Calculated properties

CCCHCHCHCHCO adsorbed on Cu(111) / rev-vdW-DF2 / shortest bond from adsorbate C to surface Cu 1.96 Å / shortest bond from adsorbate O to surface Cu 2.10 Å / longest C-C bond length within the adsorbate 1.44 Å / C-O bond length within the adsorbate 1.27 Å
thiophene adsorbed on bare Cu2O(111), molecular adsorption, coverage 0.81 nm⁻² / r2SCAN+rVV10 / shortest bond from adsorbate C to surface Cu 2.07 Å / largest change in C-C bond length on adsorption 0.036 Å / largest change in S-C bond length on adsorption 0.023 Å